Calculated properties

Calculations on polar orthorhombic HfO₂ with Si substituting for 6.25% of the cations (biaxially strained (+1%) (111) film, one Hf₃₀Si₂O₆₄ special quasi-random supercell, monodomain state, direction 1 the long axis and direction 3 the polar axis, with P measured from fluorite) with r2SCAN meta-GGA (remark: not checked against measurements) yield an elastic modulus C44 of 85 GPa, an elastic modulus C55 of -23 GPa and an elastic modulus C66 of 87 GPa. Calculations on an O atom (bonded to 3 Ga at 1.78 to 1.93 Å) in Ga₂O₃ in the amorphous state (melt-quench model no. 2, without defects) with r2SCAN with semicore states (remark: such values missed their lab check; a learned potential made the glass) yield a C_Q (e²qQ/h) of ¹⁷O of 5.29 MHz. With transition-state theory on RPBE//r2SCAN+rVV10, we obtain for the reaction CH3* + H* → CH4(g) (recombinative desorption) at the two atoms of one dimer (Ge-CH3 and Ge-H) on otherwise clean Ge(001)-2×1 (2.56 nm² cell) (remark: r2SCAN+rVV10 missed its lab check on barriers) a base-10 logarithm of the barrier-crossing rate constant in s⁻¹ at 300 °C of -6.1, a base-10 logarithm of the barrier-crossing rate constant in s⁻¹ at 400 °C of -3.2 and a base-10 logarithm of the barrier-crossing rate constant in s⁻¹ at 500 °C of -1.0. With ωB97M-V//ωB97X-D3(BJ), we obtain for the gas-phase dissociation AlClBr⁻ → AlBr⁻ + Cl (remark: not checked against measurements) a dissociation energy (T = 0 K) of 5.24 eV. Calculations on an O atom (bonded to 1 In and 3 Zn at 1.93 to 2.08 Å) in a-InGaZnO (In:Ga:Zn = 5:1:6) (melt-quench model no. 4, without defects) with r2SCAN with semicore states (remark: such values missed their lab check; a learned potential made the glass) yield a C_Q (e²qQ/h) of ¹⁷O of -2.66 MHz. With PBE0-D3(BJ)//ωB97X-D3(BJ), we obtain for gaseous Ir(SiH3) (name: (silyl)iridium) (remark: not checked against measurements) an IP_vert of 8.61 eV, an adiabatic IP (cation undergoes rearrangement) of 7.15 eV, an E(neutral) − E(anion) with both at the neutral equilibrium geometry of 1.63 eV, an adiabatic electron affinity of 1.80 eV and a vertical detachment energy of the anion of 1.88 eV. Calculations on a vacant Si site near the boundary between SiO₂ and a Si(110) substrate (2.9 Å past interface 1 into silicon, position bonded to 4 Si, electron chemical potential at the Si VBM, atomic chemical potential from Si) with r2SCAN meta-GGA (remark: one site in one model; not checked against measurements) yield a formation energy (q = 0) of 3.63 eV and a formation energy (q = -1) of 4.11 eV. With DD-RSH-CAM, we obtain for Si incorporated on the Ga sublattice (Si_Ga) in monoclinic GaAl₇N₈ [Cm, monoclinic] (alloy with an ordered atomic arrangement) a r_min(Si–N), charge state q = +1 of 1.77 Å and a Δr(Si) from the lattice site, q = +1 of 0.00 Å. Calculations on the gas-phase reaction TiCp(NMe2)3 + H2 → TiH(NMe2)3 + CpH with ωB97M-V//PBE0-D3(BJ) (remark: not checked against measurements) yield a ΔH‡ (298 K), one step, relative to separated reactants of 201.5 kJ/mol, a ΔG‡ (298 K, 1 bar), one step, relative to separated reactants of 234 kJ/mol, a ΔG‡ (500 K, 1 bar), one step, relative to separated reactants of 257 kJ/mol and a ΔG‡ (700 K, 1 bar), one step, relative to separated reactants of 282 kJ/mol. Calculations on a Co atom (in C10H8Co; bonded to 10 C, and to Co of the surface) of reacted CoCp2 (split into C10H8Co (on Co) and 2 × H (on Co)) on clean Co(0001) (surface coverage 1.19 nm⁻²) with RPBE ΔSCF on r2SCAN+rVV10 geometries (remark: its lab check passed, but had no case like this; its calibration, in a metal, may not carry over; other products may be lower; less sure for a transition metal in a compound) yield a Co 2p3/2 core-level binding energy relative to EF (calibrated against one experimental peak) of 779.48 eV. With rev-vdW-DF2//r2SCAN+rVV10, we obtain for SiCl₄ on AlN(101̄0) with OH on all top Al sites and H on all top N sites, one per site (non-dissociative adsorption, θ = 1.08 nm⁻²) (remark: not checked against measurements; the surface is metastable, as it has a lower form; at best metastable, as a reacted form is lower in r2SCAN+rVV10) an Ead (negative values indicate attraction to the surface) of -0.43 eV. With PBEsol + Landauer transport, we obtain for the Σ9 (5 5 11)/(1 1 13) [11̄0] asymmetric tilt boundary in an fcc rhodium bicrystal (remark: the same calculation in r2SCAN missed its lab check; may depend on the cell's size; the boundary changed form in its last relaxation) an area-normalized resistance of 0.407 fΩ m², a mean electron reflection probability for incidence from the (5 5 11) grain of 48.2 %, a mean electron reflection probability for incidence from the (1 1 13) grain of 49.2 % and a Landauer–Büttiker conductance per unit area of 1.198 ×10¹⁵ S/m². With rev-vdW-DF2, we obtain for atomic Cl adsorbed on Si-terminated tetragonal MoSi2(112) precovered with 19.4 Mo per nm² (1.24 nm² cell) (remark: this method missed its lab check on clean surfaces; the surface itself rearranges; the layer rearranges into a lower form than its reference) an adsorption energy, with more negative values meaning stronger binding of -5.02 eV and a change in adsorption energy relative to the clean surface (positive = weaker binding) of -1.24 eV. With r2SCAN meta-GGA, we obtain for substitutional Co on the Sc sublattice at an anti-phase boundary on (111) in cubic Al₃Sc (scandium trialuminide) [Pm3̄m, cubic] (rigid-body shift (1/2)[11̄0]) a Bader charge on Co at the site closest to the fault plane of -1.31 e, a shortest interatomic distance from Co at the site adjacent to the fault plane (closest site) of 2.527 Å, a cobalt Bader net charge away from the fault (bulk-like site) of -2.21 e, a distance between Co and its closest neighboring atom, far from the fault of 2.404 Å and a defect relaxation volume away from the fault, in the bulk-like region of -7.6 Å³. Calculations on the process Ti(NH)F₃(a) → Ti(HF)NF₂(a) at the N/Ti-terminated TiN(100) surface with harmonic transition-state theory on RPBE//rev-vdW-DF2 yield a log10 of the forward rate constant in s⁻¹ at 200 °C of -9.2, a log10 of the forward rate constant in s⁻¹ at 300 °C of -5.2 and a log10 of the forward rate constant in s⁻¹ at 400 °C of -2.4. With a collision-limit estimate on CCSD(T)//PBE0-D3(BJ), we obtain for the gas-phase reaction Se(NMe2)2 → Se(NMe2) + NMe2 (remark: not checked against measurements) a log₁₀ of the upper-bound high-pressure-limit rate coefficient in s⁻¹ at 200 °C of -0.2, a log₁₀ of the upper-bound high-pressure-limit rate coefficient in s⁻¹ at 300 °C of 3.4 and a log₁₀ of the upper-bound high-pressure-limit rate coefficient in s⁻¹ at 400 °C of 5.8.